DFT results

Within transition-state theory on rev-vdW-DF2//r²SCAN+rVV10 (no better than guessing on published processes), the initial uptake of (benzene)(1,3-cyclohexadiene)ruthenium after the inhibitor butanethiol (100 Pa; a full layer wherever it stays) on adsorbate-free TiN(100) paired with non-crystalline SiO2 bearing 4.1 OH per square nanometre (at 10 Pa precursor) (remark: this method missed its lab check on sticking probabilities; first steps on ideal surfaces, not a film's selectivity; one patch of a glass that a learned potential made; the limits are for a further step that takes 1 s or no time; the slab has a lower form; this approach missed its lab check on selectivity; uptake on SiO2 may be too low; uptake on TiN(100) may be too low) is found to have a lower bound on log₁₀(r_TiN(100)/r_SiO2) at 150 °C of -69.1, a lower bound on log₁₀(r_TiN(100)/r_SiO2) at 250 °C of -55.8, a lower bound on log₁₀(r_TiN(100)/r_SiO2) at 350 °C of -46.7, an upper estimate of the log10 relative uptake rate, TiN (100) versus SiO2, at 150 °C of -65.7, an upper estimate of the log10 relative uptake rate, TiN (100) versus SiO2, at 250 °C of -50.5 and an upper estimate of the log10 relative uptake rate, TiN (100) versus SiO2, at 350 °C of -40.1.